{"compound": "Ti2FeRh5B2", "space_group": "P4/mbm", "system": "neutral point defect V_Ti, 40-atom cell, from the pure elements", "method": "r²SCAN+rVV10", "remark": "doubtful: it includes the strain energy of another functional's geometry", "formation energy [eV]": 2.96}
{"compound": "Ag5PO4Te", "space_group": "P4/nmm", "system": "Bi substituting for Te, 1 in 4", "method": "DFT-PBEsol", "substitutional energy [eV]": 0.70}
{"compound": "Pd5Si", "space_group": "Cmcm", "system": "point defect Pb_Si, 1 in 6", "method": "r²SCAN+rVV10", "N(E) within ~0.4 eV of EF [states/eV per atom]": 0.679}
{"compound": "Sr3YAu4Al4", "space_group": "Pm", "method": "DFT (r2SCAN)", "density [g/cm3]": 7.554, "nearest-neighbor distance averaged over all atoms [angstrom]": 2.826, "lattice parameter along the a axis [angstrom]": 7.575, "b-axis length [angstrom]": 4.627, "lattice constant c [angstrom]": 7.825, "conventional-cell β [degrees]": 90.51}
{"compound": "chalcopyrite copper gallium sulfide", "system": "point defect Ge_Ga, 1 in 8", "method": "DFT (r2SCAN)", "lattice parameter along the a axis [angstrom]": 5.335, "lattice constant c [angstrom]": 10.57, "avg. dopant–NN distance (4 neighbors) [angstrom]": 2.418, "relative variation of the volume per atom [%]": 1.155}
{"compound": "Ga2Al4N3As3", "space_group": "P3m1", "system": "Hg substituting for Al (next to 4 As), 1 in 12", "method": "DFT-PBEsol", "substitutional energy [eV]": 1.29}
{"compound": "ordered Si0.5Ge0.5", "space_group": "P-6m2", "system": "(0001) face, 12.9 Å film, hydrogen-capped", "method": "DFT (r2SCAN)", "slab thickness between the outermost non-H nuclei [angstrom]": 10.38, "minimum pair distance r_min (H atoms omitted) [angstrom]": 2.364}
{"compound": "Y4Ga2O", "space_group": "I4/mmm", "system": "(100) face, 4.5 Å film", "method": "DFT (LDA)", "remark": "doubtful: it includes the strain energy of another functional's geometry", "E_surf [J/m²]": 1.18}
{"compound": "BaCu2SnS4", "space_group": "P3121", "system": "As substituting for S (site 1 of 2), 1 in 12", "method": "MACE-MPA-0 (machine-learned potential)", "substitutional energy [eV]": 1.23}
{"compound": "TiMo5PtAl", "space_group": "Pmm2", "method": "hybrid DFT (HSE06)", "remark": "doubtful: the average over energy may be far from the value at the Fermi level itself, and can even change the other way", "N(E) within ~0.4 eV of EF [states/eV per atom]": 0.719}
{"compound": "CoPt2Ni2", "space_group": "I4mm", "system": "neutral point defect Pt_Co, 25-atom cell", "method": "PBEsol+DMFT", "largest long-lived d-shell local moment in the paramagnetic state [Bohr magnetons]": 1.379, "maximum equal-time d-shell moment [Bohr magnetons]": 1.819}
{"compound": "WMoCr", "system": "(100)-oriented film, about 9 Å thick (on the ordered crystal's own axes), with Fe for the outermost Cr", "method": "DFT-PBEsol", "vacuum work function [eV]": 4.11}
{"compound": "BaMg5Pt2", "space_group": "Immm", "system": "(010) surface, 12.2 Å film", "method": "HSE12s", "calculated Eg [eV]": 0.00}
{"compound": "O'3-NaNiO2", "space_group": "C2/m", "system": "(100) surface, 10.0 Å film", "method": "DFT (r2SCAN)", "E_surf [J/m²]": 1.27}
{"compound": "La2RuAlO6", "space_group": "R-3", "method": "DFT-PBEsol", "transverse elastic wave velocity in the polycrystal [km s⁻¹]": 2.897, "Debye temperature ΘD from the average sound velocity [K]": 430.7}
{"compound": "ZrPdSi", "space_group": "P-62m", "method": "DFT (r2SCAN)", "N(E) within ~0.2 eV of EF [states/eV per atom]": 0.403}